Computed values

an individual Pt adatom on Rh(111) at +1.5% (tensile) in-plane biaxial strain was studied in DFT (PBEsol), where its distance to the closest Rh atom at the transition state for the easiest surface hop equals 2.46 angstrom, its perpendicular height at the transition state for the most favourable hop, referenced to the clean surface's highest atom equals 1.96 angstrom, its net Bader charge at the saddle point of the lowest-energy hopping path equals -0.23 e and its Hirshfeld spin moment (absolute value) of the diffusing adatom at the top of the lowest hopping barrier equals 0.00 Bohr magnetons.